wurtzite AlN (P63mc), Ca on Al's site next to Sc on Al's site, charge 0, spin 1/2, about C1 symmetry, nucleus: N with 4 Al at 1.85 to 1.90 Å, 2.78 Å from the atom with the most spin | HSE06 | ¹⁴N A-tensor eigenvalue of smallest magnitude: 0.49 MHz | ¹⁴N HFC principal value Aii (second largest in magnitude): 0.51 MHz | largest-magnitude principal value of the ¹⁴N hyperfine tensor: 11.6 MHz | core-polarization contribution to the ¹⁴N isotropic hyperfine coupling constant: -3.55 MHz